Simulation summary

| Crystal | Case | Method | Remark | Result |
|---|---|---|---|---|
| RuO adsorbed on Ru(0001) precovered with 7.9 O per nm² | 1.02 nm² cell | rev-vdW-DF2 | - | net Bader charge on the adsorbate 0.08 e; work function change on adsorption 0.44 eV; highest harmonic wavenumber of the adsorbate 927 cm-1 |
| a-In–Ga–Zn–O with cation ratio In:Ga:Zn = 1:1:2 | O atom (bonded to 2 In and 2 Zn at 1.93 to 2.24 Å), defect-free, quenched sample 5 | r²SCAN | such values missed their lab check; a learned potential made the glass | quadrupole coupling C_Q of ¹⁷O 2.27 MHz; field-gradient asymmetry η 0.10 |